DFT results

Calculations on an ordered alloy with Sc on 1 of 16 W sites in tungsten (W) (space group Im-3m) (charge-neutral W₁₅Sc cell with Pm-3m symmetry, uniaxial tensile loading along [100], all other stress components relaxed to zero) with r²SCAN yield an ε_trans along [010] at ε_axial = +15% of -4.2 %, an ε_trans along [010] at ε_axial = +17.5% of -5.0 % and an ε_trans along [010] at ε_axial = +20% of -5.9 %.
Calculations on silicon carbide (SiC) (space group F-43m) (tensile axis [100], superimposed isotropic tension held at 2 GPa, remaining stresses relaxed, with the hydrostatically expanded crystal as the stress and strain reference) with r²SCAN yield an ε_trans along [010] at ε_axial = +30% of -1.2 %, an ε_trans along [010] at ε_axial = +32.5% of -0.9 %, an ε_trans along [010] at ε_axial = +35% of -0.8 %, an ε_trans along [010] at ε_axial = +37.5% of -0.6 % and an ε_trans along [010] at ε_axial = +40% of -0.7 %.